Computed values

substitutional Sb on Si site 4 (2 Ti and 3 Si neighbors) in layer 2 of the a-Ti0.50Si0.50/Si interface (sample 23) was studied in r2SCAN (VASP, relaxed), where its segregation energy with respect to a bulk site equals -1.45 eV, its change in electron Schottky barrier height equals -0.222 eV and its volume increase due to the dopant equals 8.14 Å³.